- Al4In2PSb5 (#39): MACE-MPA-0+D3(BJ) (machine-learned potential) G_H 23.38 GPa, Hill Young's modulus E_H 61.85 GPa, highest phonon frequency at q = 0 for the cell used in the calculation 403.5 1/cm, alloy formation enthalpy from the Pmm2 parent compounds In6PSb5 and Al6PSb5 1.650 meV atom⁻¹, Hill-averaged Poisson ratio 0.323, calculated Vickers hardness (empirical relation) 3.530 GPa